Task: estimate the DFT-PBEsol result for wurtzite-type AlN with zinc substituted on 16.7% and zirconium on 16.7% of the cation sites (+2% biaxially strained (0001) film, disorder represented by a single Al32Zn8Zr8N48 SQS, concerted polarization flip through the flat-layered hexagonal structure) (remark: not checked against measurements).
Answer: ferroelectric switching energy barrier 168.1 meV per formula unit, energy difference between the reversed and initial states at fixed dopant positions -7.1 meV per formula unit and Ps = ΔP/2 along the c axis 105.6 μC/cm2

Q: What does HSE06 on r²SCAN+rVV10 geometries give for wurtzite-type GaN with beryllium substituted on 25% and silicon on 25% of the cation sites (stress-free, single Ga24Be12Si12N48 special quasirandom structure, lowest-barrier path found without constraints for polarization reversal in 48 formula units) (remark: not checked against measurements)?
A: The ferroelectric switching energy barrier is 88.8 meV per formula unit.

Task: estimate the HSE06 on r²SCAN+rVV10 geometries result for polar orthorhombic (Pca21) Hf0.5Zr0.5O2 with uncompensated vacancies on 1.56% of the O sites ((111) film at -2% biaxial strain, one quasi-random Hf16Zr16O63 cell, uniform polarization reversal through the tetragonal structure) (remark: not checked against measurements).
Answer: ferroelectric switching energy barrier 45.3 meV per formula unit

Task: estimate the DFT (LDA) result for wurtzite GaN with Zn on 16.7% of the cation sites and Ti on 16.7% of the cation sites ((0001) film at -2% biaxial strain, one quasi-random Ga32Zn8Ti8N48 cell, uniform polarization reversal through the layered hexagonal structure) (remark: not checked against measurements).
Answer: ferroelectric switching energy barrier 515.3 meV per formula unit, energy difference between the reversed and initial states at fixed dopant positions -0.3 meV per formula unit and Ps = ΔP/2 along the c axis 141.6 μC/cm2

Q: What does DFT-r2SCAN give for wurtzite ZnS alloyed with Cd at 8.33% of the cation sites (stress-free, single Zn44Cd4S48 special quasirandom structure, lowest-barrier path found without constraints for polarization reversal in 48 formula units) (remark: not checked against measurements)?
A: The ferroelectric switching energy barrier is 77.0 meV per formula unit.

Q: What does r²SCAN+rVV10 give for Be-doped polar orthorhombic Hf0.5Zr0.5O2 (Pca2₁) with Be on 3.12% of cation sites and charge-compensating vacancies on 1.56% of O sites ((111) film, εxx = εyy = 0%, single SQS cell (Zr16Hf15BeO63), lowest unconstrained switching pathway found, 32 f.u. switched) (remark: not checked against measurements)?
A: The ferroelectric switching energy barrier is 30.1 meV per formula unit.

Task: estimate the DFT-PBEsol result for polar Pca2₁ ZrO2 with cation-site fractions of 12.5% Sc and 6.25% W (at zero stress, one Zr26Sc4W2O64 SQS realization, spatially uniform switching, roles of polar and spacer layers exchanged) (remark: not checked against measurements; another path to the same state is lower).
Answer: ferroelectric switching energy barrier 66.7 meV per formula unit

Task: estimate the r²SCAN+rVV10 result for polar orthorhombic ZrO2 (space group 29) with a cation-site Ce fraction of 6.25% ((001) epitaxial film, biaxial strain of +2%, alloy modelled by one Zr30Ce2O64 SQS, spatially uniform switching via a tetragonal structure) (remark: not checked against measurements; the tetragonal structure is no minimum here, so the path may pass by others).
Answer: ferroelectric switching energy barrier 33.5 meV per formula unit, energy difference between the reversed and initial states at fixed dopant positions 2.7 meV per formula unit and Ps = ΔP/2 along the c axis 43.0 μC/cm2

Q: What does DFT (LDA) give for wz-ZnO with La and compensating vacancies on 8.33% and 4.17% of the cation lattice sites, respectively (unstressed, one Zn42La4O48 SQS, uniform polarity inversion across the flat-layer hexagonal state) (remark: not checked against measurements)?
A: The ferroelectric switching energy barrier is 130.0 meV per formula unit, the energy difference between the reversed and initial states at fixed dopant positions is 18.0 meV per formula unit and the Ps = ΔP/2 along the c axis is 90.3 μC/cm2.

Q: What does DFT-r2SCAN give for polar Pca2₁ ZrO2 with cation-site fractions of 6.25% Ca and 6.25% Mo (at zero stress, one Zr28Ca2Mo2O64 SQS realization, spatially uniform switching, roles of polar and spacer layers exchanged) (remark: not checked against measurements)?
A: The ferroelectric switching energy barrier is 17.6 meV per formula unit, the energy difference between the reversed and initial states at fixed dopant positions is -3.2 meV per formula unit and the Ps = ΔP/2 along the c axis is 49.3 μC/cm2.

Q: What does r²SCAN+rVV10 give for polar Pca2₁ Hf0.5Zr0.5O2 with cation-site fractions of 12.5% Sc and 6.25% W (at zero stress, one Hf13Zr13Sc4W2O64 SQS realization, spatially uniform switching, roles of polar and spacer layers exchanged) (remark: not checked against measurements; another path to the same state is lower)?
A: The ferroelectric switching energy barrier is 61.2 meV per formula unit.

Q: What does DFT-PBEsol give for polar orthorhombic Hf0.5Zr0.5O2 (space group 29) with a cation-site Sn fraction of 6.25% ((111) epitaxial film, biaxial strain of -2%, alloy modelled by one Hf15Zr15Sn2O64 SQS, spatially uniform switching via a tetragonal structure) (remark: not checked against measurements)?
A: The ferroelectric switching energy barrier is 43.7 meV per formula unit, the energy difference between the reversed and initial states at fixed dopant positions is -1.7 meV per formula unit and the Ps = ΔP/2 along the c axis is 57.1 μC/cm2.

Task: estimate the HSE06 on r²SCAN+rVV10 geometries result for cation–anion codoped Pca2₁ HfO2 (Y on 6.25% of cation sites, H on 3.12% of anion sites) (stress-free, single Hf30Y2O62H2 special quasirandom structure, lowest-barrier path found without constraints for polarization reversal in 32 formula units) (remark: not checked against measurements).
Answer: ferroelectric switching energy barrier 55.9 meV per formula unit

Q: What does HSE06 on r²SCAN+rVV10 geometries give for wurtzite-type Al0.67Sc0.33N with magnesium substituted on 2.08% and silicon on 2.08% of the cation sites (stress-free, single Al30Sc16SiMgN48 special quasirandom structure, lowest-barrier path found without constraints for polarization reversal in 48 formula units) (remark: not checked against measurements)?
A: The ferroelectric switching energy barrier is 58.9 meV per formula unit.

Q: What does DFT (LDA) give for polar orthorhombic Hf0.75Zr0.25O2 (space group 29) with a cation-site Ti fraction of 6.25% (zero stress, single Hf23Zr7Ti2O64 SQS, homogeneous polarization switching via Pbcm, O ions crossing the cation planes) (remark: not checked against measurements)?
A: The ferroelectric switching energy barrier is 141.9 meV per formula unit, the energy difference between the reversed and initial states at fixed dopant positions is -0.3 meV per formula unit and the Ps = ΔP/2 along the c axis is 67.3 μC/cm2.

Q: What does DFT-PBEsol give for wurtzite-type AlN with magnesium substituted on 16.7% and silicon on 16.7% of the cation sites ((0001) film, εxx = εyy = +1%, single SQS cell (Al32Mg8Si8N48), lowest unconstrained switching pathway found, 48 f.u. switched) (remark: not checked against measurements)?
A: The ferroelectric switching energy barrier is 85.8 meV per formula unit.

Q: What does DFT (LDA) give for wz-ZnO with Sn and compensating vacancies on 2.08% and 2.08% of the cation lattice sites, respectively (unstressed, one Zn46SnO48 SQS, uniform polarity inversion across the flat-layer hexagonal state) (remark: not checked against measurements)?
A: The ferroelectric switching energy barrier is 92.1 meV per formula unit, the energy difference between the reversed and initial states at fixed dopant positions is 0.0 meV per formula unit and the Ps = ΔP/2 along the c axis is 83.7 μC/cm2.

Q: What does HSE06 on r²SCAN+rVV10 geometries give for Ca-doped polar orthorhombic Hf0.5Zr0.5O2 (Pca2₁) with Ca on 6.25% of cation sites and charge-compensating vacancies on 3.12% of O sites ((111) epitaxial film, biaxial strain of 0%, alloy modelled by one Hf15Zr15Ca2O62 SQS, spatially uniform switching via a tetragonal structure) (remark: not checked against measurements; the tetragonal structure is distorted)?
A: The ferroelectric switching energy barrier is 46.3 meV per formula unit.

Task: estimate the DFT-PBEsol result for wurtzite AlN with Mg on 6.25% of the cation sites and W on 2.08% of the cation sites (stress-free, one quasi-random Al44Mg3WN48 cell, lowest unconstrained path found for polarization reversal in 48 formula units) (remark: not checked against measurements).
Answer: ferroelectric switching energy barrier 75.1 meV per formula unit

Q: What does DFT-r2SCAN give for polar orthorhombic (Pca21) Hf0.5Zr0.5O2 with Y on 12.5% of the cation sites and compensating vacancies on 3.12% of the O sites ((001) film at 0% biaxial strain, one quasi-random Hf14Zr14Y4O62 cell, uniform polarization reversal with oxygen crossing the cation planes, through Pbcm) (remark: not checked against measurements)?
A: The ferroelectric switching energy barrier is 176.6 meV per formula unit, the energy difference between the reversed and initial states at fixed dopant positions is 22.9 meV per formula unit and the Ps = ΔP/2 along the c axis is 70.7 μC/cm2.

Q: What does HSE06 on r²SCAN+rVV10 geometries give for cation–anion codoped Pca2₁ Hf0.5Zr0.5O2 (La on 3.12% of cation sites, F on 1.56% of anion sites) (zero stress, single Zr16Hf15LaO63F SQS, homogeneous polarization switching via Pbcm, O ions crossing the cation planes) (remark: not checked against measurements)?
A: The ferroelectric switching energy barrier is 174.0 meV per formula unit.

Q: What does DFT (LDA) give for ZrO2 in the polar orthorhombic Pca2_1 structure with Sr replacing 3.12% of the cations and O vacancies on 1.56% (compensating) and 3.12% (uncompensated) of the O sites (at zero stress, one Zr31SrO61 SQS realization, spatially uniform switching, roles of polar and spacer layers exchanged) (remark: not checked against measurements)?
A: The ferroelectric switching energy barrier is 36.8 meV per formula unit, the energy difference between the reversed and initial states at fixed dopant positions is 28.8 meV per formula unit and the Ps = ΔP/2 along the c axis is 49.1 μC/cm2.

Task: estimate the DFT (LDA) result for wurtzite GaN with As on 4.17% of the anion sites (stress-free, Ga48N46As2 cell, uniform polarization reversal through the layered hexagonal structure) (remark: not checked against measurements).
Answer: ferroelectric switching energy barrier 510.6 meV per formula unit, energy difference between the reversed and initial states at fixed dopant positions 0.0 meV per formula unit and Ps = ΔP/2 along the c axis 133.1 μC/cm2

Task: estimate the DFT (LDA) result for wurtzite Zn0.67Mg0.33O with S on 8.33% of the anion sites (stress-free, one quasi-random Zn32Mg16O44S4 cell, lowest unconstrained path found for polarization reversal in 48 formula units) (remark: not checked against measurements).
Answer: ferroelectric switching energy barrier 59.1 meV per formula unit

Task: estimate the DFT (LDA) result for wurtzite-type GaN with strontium substituted on 12.5% and tin on 12.5% of the cation sites (stress-free, single Ga36Sr6Sn6N48 special quasirandom structure, lowest-barrier path found without constraints for polarization reversal in 48 formula units) (remark: not checked against measurements).
Answer: ferroelectric switching energy barrier 76.5 meV per formula unit

Q: What does r²SCAN+rVV10 give for polar orthorhombic (Pca21) HfO2 with Ti on 6.25% of the cation sites ((001) film at 0% biaxial strain, one quasi-random Hf30Ti2O64 cell, uniform polarization reversal through the tetragonal structure) (remark: not checked against measurements)?
A: The ferroelectric switching energy barrier is 75.1 meV per formula unit, the energy difference between the reversed and initial states at fixed dopant positions is 2.0 meV per formula unit and the Ps = ΔP/2 along the c axis is 54.0 μC/cm2.

Q: What does DFT-r2SCAN give for wz-ZnO with Ga and compensating vacancies on 8.33% and 4.17% of the cation lattice sites, respectively (stress-free, single Zn42Ga4O48 special quasirandom structure, lowest-barrier path found without constraints for polarization reversal in 48 formula units) (remark: not checked against measurements)?
A: The ferroelectric switching energy barrier is 45.6 meV per formula unit.

Q: What does r²SCAN+rVV10 give for Y-doped polar orthorhombic HfO2 (Pca2₁) with Y on 12.5% of cation sites and charge-compensating vacancies on 3.12% of O sites (film orientation (001), biaxial strain +2%, one Hf28Y4O62 SQS, switching path: uniform, via Pbcm, oxygen through the cation planes) (remark: not checked against measurements)?
A: The ferroelectric switching energy barrier is 187.6 meV per formula unit, the energy difference between the reversed and initial states at fixed dopant positions is 22.2 meV per formula unit and the Ps = ΔP/2 along the c axis is 70.7 μC/cm2.

Task: estimate the DFT-PBEsol result for wurtzite-type AlN with magnesium substituted on 8.33% and vanadium on 4.17% of the cation sites (stress-free, single Al42Mg4V2N48 special quasirandom structure, lowest-barrier path found without constraints for polarization reversal in 48 formula units) (remark: not checked against measurements).
Answer: ferroelectric switching energy barrier 81.7 meV per formula unit

Q: What does HSE06 on r²SCAN+rVV10 geometries give for o-HfO2 (Pca21) with 12.5 cation % La filled layer by layer into adjacent cation planes stacked along [001] and compensating vacancies at 3.12% of the O positions (Hf28La4O62 cell relaxed to zero stress, spatially uniform P reversal passing through the tetragonal configuration) (remark: not checked against measurements; the polar phase is strongly distorted; the tetragonal structure is no minimum here, so the path may pass by others)?
A: The ferroelectric switching energy barrier is 99.6 meV per formula unit.

Q: What does DFT (LDA) give for polar orthorhombic (Pca21) ZrO2 with Ba on 6.25% of the cation sites and Ta on 12.5% of the cation sites (stress-free, one quasi-random Zr26Ta4Ba2O64 cell, uniform polarization reversal through the tetragonal structure) (remark: not checked against measurements)?
A: The ferroelectric switching energy barrier is 31.0 meV per formula unit, the energy difference between the reversed and initial states at fixed dopant positions is -12.2 meV per formula unit and the Ps = ΔP/2 along the c axis is 56.6 μC/cm2.

Q: What does HSE06 on r²SCAN+rVV10 geometries give for wurtzite-type AlN with calcium substituted on 8.33% and hafnium on 8.33% of the cation sites ((0001) film, εxx = εyy = +3%, single SQS cell (Al40Ca4Hf4N48), lowest unconstrained switching pathway found, 48 f.u. switched) (remark: not checked against measurements)?
A: The ferroelectric switching energy barrier is 57.8 meV per formula unit.